Simulation summary

crystal	space group	system	theory	remark	result
dried amorphous SiO2, with strained, exposed Si and 1.4 free OH per nm²	-	Co atom (in C7H5CoO2; bonded to 7 C, and to Si of the surface) of reacted CoCp(CO)2 (inserted into a surface Si-O bond), coverage 0.69 per nm²	r2SCAN on r2SCAN+rVV10 geometries	one small patch, and a learned potential made the glass; the surface is metastable, as it has a lower form; other products may be lower	Bader effective charge of cobalt in the ground state 0.31 e; q_Bader(Co) with the core hole (hole charge included) 0.17 e; number of electrons gained by the adsorbate on core-hole formation from Bader analysis, which overestimates the charge transfer 0.34
Ru(0001)-(2×2) with 0.25 ML of O in hcp sites	-	Co atom (bonded to 7 C, and to 2 Ru of the surface) of intact adsorbed CoCp(CO)2, coverage 0.99 per nm²	r2SCAN on r2SCAN+rVV10 geometries	-	Bader effective charge of cobalt in the ground state 0.59 e; q_Bader(Co) with the core hole (hole charge included) 0.44 e; number of electrons gained by the adsorbate on core-hole formation from Bader analysis, which overestimates the charge transfer 1.03
TiTaN₂	I4₁/amd, No. 141	Co diffusing interstitially, an ordered alloy	DFT-r2SCAN	-	Bader atomic charge of cobalt in the transition-state configuration -0.03 e; magnetic moment of Co at the transition state 0.0 μB; saddle-point relaxation volume 16.9 Å^3; minimum Co-N distance at the transition state 1.81 Å; minimum Co-Ti distance at the transition state 1.91 Å; minimum Co-Ta distance at the transition state 2.25 Å
bare Co(0001)	-	surface Co atom (bonded to 9 Co, and to C of the adsorbate; 0.1 Å above the adsorbate-free surface's top heavy atom; one of 6 alike) beside reacted InMe3 (split into CH3In (on Co) and 2 × CH3 (on Co)), coverage 1.19 per nm²	r2SCAN on r2SCAN+rVV10 geometries	other products may be lower	Bader effective charge of cobalt in the ground state 0.12 e; q_Bader(Co) with the core hole (hole charge included) 0.00 e; Co atomic spin moment (ground state) 1.83 μB; local spin magnetic moment on Co in the core-hole state 0.48 μB